DFT results

According to r2SCAN+rVV10, Li4MnSe7Sn2 (space group Cc, #9) has a ⟨V_Bader⟩(Li) of 3.8 Å^3, a ⟨V_Bader⟩(Mn) of 15.5 Å^3, a ⟨V_Bader⟩(Sn) of 21.1 Å^3 and a ⟨V_Bader⟩(Se) of 39.9 Å^3.
At the r2SCAN+rVV10 level, C12H22O4 (space group P-1) shows a ⟨V_Bader⟩(C) of 7.5 Å^3, a ⟨V_Bader⟩(H) of 6.5 Å^3 and a ⟨V_Bader⟩(O) of 13.0 Å^3.
According to r2SCAN+rVV10, Na4Se4Ti (space group C2/c, #15) has a ⟨V_Bader⟩(Na) of 10.0 Å^3, a ⟨V_Bader⟩(Ti) of 11.1 Å^3 and a ⟨V_Bader⟩(Se) of 43.1 Å^3.
At the r2SCAN meta-GGA level, Ag2Al5Ga5 (space group C2/m, #12) shows a ⟨V_Bader⟩(Ag) of 21.1 Å^3, a ⟨V_Bader⟩(Ga) of 19.6 Å^3 and a ⟨V_Bader⟩(Al) of 13.7 Å^3.
At the r2SCAN meta-GGA level, LaMg9Sc2 (space group R-3m, #166) shows a ⟨V_Bader⟩(La) of 30.6 Å^3, a ⟨V_Bader⟩(Sc) of 19.4 Å^3 and a ⟨V_Bader⟩(Mg) of 18.5 Å^3.
At the r2SCAN meta-GGA level, CFe3Mo3 (space group Fd-3m, #227) shows a ⟨V_Bader⟩(Mo) of 14.3 Å^3, a ⟨V_Bader⟩(Fe) of 11.8 Å^3 and a ⟨V_Bader⟩(C) of 9.3 Å^3.
According to r2SCAN+rVV10, K2Na2SSe (space group P4mm, #99) has a ⟨V_Bader⟩(K) of 23.5 Å^3, a ⟨V_Bader⟩(Na) of 9.8 Å^3, a ⟨V_Bader⟩(Se) of 49.0 Å^3 and a ⟨V_Bader⟩(S) of 45.1 Å^3.
At the r2SCAN meta-GGA level, AlMn2Pd8 (space group C2/m, #12) shows a ⟨V_Bader⟩(Mn) of 11.0 Å^3, a ⟨V_Bader⟩(Pd) of 16.6 Å^3 and a ⟨V_Bader⟩(Al) of 7.3 Å^3.
At the r2SCAN meta-GGA level, Al2BaGa2Mg (space group P-3m1, #164) shows a ⟨V_Bader⟩(Ba) of 29.4 Å^3, a ⟨V_Bader⟩(Mg) of 6.9 Å^3, a ⟨V_Bader⟩(Ga) of 31.5 Å^3 and a ⟨V_Bader⟩(Al) of 19.9 Å^3.
At the r2SCAN meta-GGA level, BaN3V (space group P21/m, #11) shows a ⟨V_Bader⟩(Ba) of 24.2 Å^3, a ⟨V_Bader⟩(V) of 8.5 Å^3 and a ⟨V_Bader⟩(N) of 14.4 Å^3.
At the r2SCAN meta-GGA level, AuCa4In (space group C2/c, #15) shows a ⟨V_Bader⟩(Ca) of 19.5 Å^3, a ⟨V_Bader⟩(Au) of 48.9 Å^3 and a ⟨V_Bader⟩(In) of 70.3 Å^3.
According to r2SCAN meta-GGA, Ca2Cu3Ge4Pt (space group P-4m2, #115) has a ⟨V_Bader⟩(Ca) of 13.6 Å^3, a ⟨V_Bader⟩(Pt) of 23.5 Å^3, a ⟨V_Bader⟩(Cu) of 15.6 Å^3 and a ⟨V_Bader⟩(Ge) of 19.8 Å^3.